Computed values

MnBr (space group C2/m) by r²SCAN+U+rVV10 -> density 4.38 g/cm3
IrSnBi3Br2 (space group Cm, No. 8) by DFT (PBE) -> density 7.33 g/cm3, E_hull (compound itself excluded from the hull) 19 meV per atom, cohesive energy per atom 3.32 eV per atom
Mn3Ni3GeAs2 (space group P3m1, No. 156) by r2SCAN meta-GGA -> density 7.13 g/cm3, E_hull (compound itself excluded from the hull) 18 meV per atom, cohesive energy per atom 4.06 eV per atom, electronic DOS g(E_F) 0.35 per eV per atom
La4Ga9Ge (space group Amm2) by r2SCAN meta-GGA -> density 6.66 g/cm3, E_hull (compound itself excluded from the hull) -2 meV per atom, cohesive energy per atom 3.98 eV per atom, electronic DOS g(E_F) 0.27 per eV per atom
RbCuAlF6 (space group P4mm, No. 99) by r2SCAN meta-GGA -> density 3.84 g/cm3, E_hull (compound itself excluded from the hull) 72 meV per atom, cohesive energy per atom 4.49 eV per atom
CeMgF6 (space group Fm-3m, No. 225) by DFT (PBEsol) -> density 3.24 g/cm3
Sr2CuFeO3Se (space group P4/nmm, No. 129) by r2SCAN meta-GGA -> density 5.68 g/cm3, E_hull (compound itself excluded from the hull) -22 meV per atom, cohesive energy per atom 4.98 eV per atom
La3PI2 (space group P3m1) by r²SCAN+rVV10 -> density 5.32 g/cm3, E_hull (compound itself excluded from the hull) 134 meV per atom, cohesive energy per atom 4.62 eV per atom, electronic DOS g(E_F) 0.42 per eV per atom
LaMnC (space group P4_2/mmc, No. 131) by DFT (PBE) -> density 6.10 g/cm3, E_hull (compound itself excluded from the hull) 145 meV per atom, cohesive energy per atom 5.35 eV per atom, electronic DOS g(E_F) 0.49 per eV per atom
KFeAlH6 (space group F-43m, No. 216) by DFT (PBE) -> density 2.18 g/cm3, E_hull (compound itself excluded from the hull) 277 meV per atom, cohesive energy per atom 2.40 eV per atom, electronic DOS g(E_F) 0.51 per eV per atom
TiCoB3 (space group Imma, No. 74) by r2SCAN meta-GGA -> density 5.66 g/cm3, E_hull (compound itself excluded from the hull) 39 meV per atom, cohesive energy per atom 6.34 eV per atom, electronic DOS g(E_F) 0.26 per eV per atom
Th3P2 (space group I4_1/amd, No. 141) by r2SCAN meta-GGA -> density 8.80 g/cm3, cohesive energy per atom 6.13 eV per atom, electronic DOS g(E_F) 0.869 per eV per atom
celestine (SrSO4) by r²SCAN+rVV10 -> density 4.04 g/cm3, E_hull (compound itself excluded from the hull) -330 meV per atom, cohesive energy per atom 5.22 eV per atom [lab value: density 3.96 g/cm³ (288 to 298 K)]
RbMoO2F3 (space group Imma, No. 74) by r²SCAN+rVV10 -> density 3.94 g/cm3, E_hull (compound itself excluded from the hull) -10 meV per atom, cohesive energy per atom 4.88 eV per atom
CsMo2I2Br5 (space group I4_1/amd, No. 141) by r²SCAN+U+rVV10 -> density 4.95 g/cm3
perovskite-type HoRh3B by DFT (PBE) -> density 10.94 g/cm3, E_hull (compound itself excluded from the hull) -52 meV per atom, electronic DOS g(E_F) 0.79 per eV per atom
Ti4MnSi3 (space group I4/mcm, No. 140) by r2SCAN meta-GGA -> density 4.73 g/cm3, E_hull (compound itself excluded from the hull) 12 meV per atom, cohesive energy per atom 5.24 eV per atom, electronic DOS g(E_F) 0.62 per eV per atom
LaCoGeH2 (space group P-6m2) by r²SCAN+rVV10 -> density 6.78 g/cm3, E_hull (compound itself excluded from the hull) 93 meV per atom, cohesive energy per atom 4.11 eV per atom, electronic DOS g(E_F) 0.52 per eV per atom
CsCoFeO4 (space group I-4, No. 82) by r2SCAN meta-GGA -> density 3.75 g/cm3, E_hull (compound itself excluded from the hull) 24 meV per atom, cohesive energy per atom 4.59 eV per atom
Re2FeB2 (space group Immm, No. 71) by r2SCAN meta-GGA -> density 14.97 g/cm3, E_hull (compound itself excluded from the hull) 109 meV per atom, cohesive energy per atom 6.62 eV per atom, electronic DOS g(E_F) 0.46 per eV per atom
Li4BaMgTe4 (space group I-4m2) by r2SCAN meta-GGA -> density 4.14 g/cm3, cohesive energy per atom 3.21 eV per atom
huntite-type GdAl3(BO3)4 by r2SCAN meta-GGA -> density 4.33 g/cm3, E_hull (compound itself excluded from the hull) -19 meV per atom, cohesive energy per atom 6.75 eV per atom
RbAlF4 (space group P4/mmm, No. 123) by r²SCAN+rVV10 -> density 3.79 g/cm3, cohesive energy per atom 5.05 eV per atom
ScZr2TaO8 (space group I-42m, No. 121) by r2SCAN meta-GGA -> density 6.67 g/cm3, E_hull (compound itself excluded from the hull) 49 meV per atom, cohesive energy per atom 7.40 eV per atom